First-principles data

Calculations on KLiTe [P6̄m2] with QSGW yield a theoretical direct band gap of 4.225 eV.
Calculations on Mg₂Cd₂Hg₂TeS₅ [C2] (uniaxial [010] strain of -3%) with HSE yield a theoretical direct band gap of 1.667 eV, a total energy per atom referenced to zero strain of 1.859 meV per atom and a uniaxial stress σ (positive in tension) of -0.721 GPa.